1. O(2×1)/Mo(110) with threefold-hollow adsorption at θ_O = 0.5, C atom (bonded to 2 H, O and C; C-O 1.47 Å, C-C 1.51 Å; one of 2 alike) of intact adsorbed Si(OEt)4, adsorbate coverage of 0.89 per nm²: RPBE ΔSCF on r2SCAN+rVV10 geometries (remark: its lab check passed, but had no case like this; at best metastable, as a reacted form is lower) C 1s binding energy (referenced to the Fermi level, calibrated to one measured line) 286.37 eV
2. pristine tungsten (110) substrate, C atom (in C5H5Co; bonded to H, 2 C and Co; one of 5 alike) of the adsorbed product of the step Co(C5H5)(CO)* → Co(C5H5)* + CO* (earlier: CoCp(CO)2 dissociates at its bond to CO), adsorbate coverage of 0.88 per nm²: r2SCAN ΔSCF on r2SCAN+rVV10 geometries (remark: its lab check passed, but had no case like this; the product may have lower forms) C 1s binding energy (referenced to the Fermi level, calibrated to one measured line) 284.20 eV
3. amorphous Si₃N₄ with NH₂ and NH surface densities of 4.3 and 4.3 nm⁻², respectively, C atom (in C11H20O2; bonded to H and 2 C) of reacted 2,2,6,6-tetramethyl-3,5-heptanedione (enol) (inserted into a surface Si-N bond), adsorbate coverage of 0.43 per nm²: PBEsol ΔSCF on r2SCAN+rVV10 geometries (remark: its lab check passed, but had no case like this; one small patch, and a learned potential made the glass; the surface is metastable, as it has a lower form; other products may be lower) C 1s core-level binding energy (CLBE, from the surface's pre-adsorption vacuum level, aligned to one measured peak) 288.08 eV
4. pristine titanium (0001) substrate, C atom (in CH3O; bonded to 3 H and O) of reacted MeOH (split into CH3O (on Ti) and H (on Ti)), adsorbate coverage of 0.84 per nm²: PBEsol ΔSCF on r2SCAN+rVV10 geometries (remark: its lab check passed, but had no case like this; other products may be lower) C 1s binding energy (referenced to the Fermi level, calibrated to one measured line) 286.34 eV
5. pristine cobalt (0001) substrate, C atom (in C11H10Co2O5; bonded to O and Co, and to Co of the surface) of the adsorbed product of the step CCTBA → CO* + C11H10Co2O5* (CCTBA dissociates at its Co-C bond), adsorbate coverage of 1.19 per nm²: RPBE ΔSCF on r2SCAN+rVV10 geometries (remark: its lab check passed, but had no case like this; the product may have lower forms) C 1s binding energy (referenced to the Fermi level, calibrated to one measured line) 285.51 eV
6. clean (1̄11)-oriented monoclinic ZrO₂ surface, C atom (in C12H10Co2O6; bonded to O and Co; one of 5 alike) of reacted dicobalt hexacarbonyl tert-butylacetylene (rearranged), adsorbate coverage of 0.75 per nm²: HSE06 ΔSCF on r2SCAN+rVV10 geometries (remark: its lab check passed, but had no case like this; other products may be lower; less sure, as electrons probably drifted into a level that the hole pulls down) C 1s core-level binding energy (CLBE, from the surface's pre-adsorption vacuum level, aligned to one measured peak) 293.40 eV
7. amino-functionalized (001) facet of monoclinic-phase HfO₂, carrying 3.8 NH₂ bridges and 3.8 OH bridges per nm², C atom (bonded to 3 H and C; one of 2 alike) of intact adsorbed iPrOH, adsorbate coverage of 0.95 per nm²: PBEsol ΔSCF on r2SCAN+rVV10 geometries (remark: its lab check passed, but had no case like this; the surface is metastable, as it has a lower form) C 1s core-level binding energy (CLBE, from the surface's pre-adsorption vacuum level, aligned to one measured peak) 290.17 eV
8. bare NiSi(010), in the setting Pnma, whose b is the shortest axis, C atom (bonded to 3 H and C; one of 3 alike) of intact adsorbed tBuNH2, coverage 0.89 per nm²: RPBE ΔSCF on r2SCAN+rVV10 geometries (remark: its lab check passed, but had no case like this; the thin slab distorts; the surface is metastable, as it has a lower form) C 1s binding energy (referenced to the Fermi level, calibrated to one measured line) 285.13 eV